- SiH3(NEt2) adsorbed on bare NiSi(010), in the setting Pnma, whose b is the shortest axis, coverage 0.89 per nm², intact: r2SCAN+rVV10 (remark: the thin slab distorts; the surface is metastable, as it has a lower form) shortest Si-Ni bond length between adsorbate and surface 2.21 Å, shortest N-Si bond length between adsorbate and surface 1.97 Å, shortest H-Ni bond length between adsorbate and surface 1.58 Å, largest Si-H bond length change, adsorbed minus free molecule 0.226 Å, largest Si-N bond length change, adsorbed minus free molecule 0.158 Å, largest C-N bond length change, adsorbed minus free molecule 0.046 Å
- SiH2Cl2 adsorbed on the bare (111) facet of Ni, coverage 1.20 per nm², reacted: split into SiHCl (on Ni), H (on Ni) and Cl (on Ni), 1 Si-H and 1 Si-Cl bonds opened: vdW-DF2 shortest Si-Ni bond length between adsorbate and surface 2.21 Å